Computed values

Ti2S [Pnnm] by DFT-PBEsol => median phonon energy weighted by contribution to the resistivity at 77 K 22 meV
Pr2InGe2 [P4/mbm, tetragonal] by DFT-r2SCAN => median phonon energy weighted by contribution to the resistivity at 77 K 10 meV
Ag3BiSe4 [I-42m, tetragonal] by PBEsol with spin–orbit coupling => median phonon energy weighted by contribution to the resistivity at 77 K 3.9 meV
Sc3CuO [Cmcm] by DFT-r2SCAN => median phonon energy weighted by contribution to the resistivity at 77 K 16 meV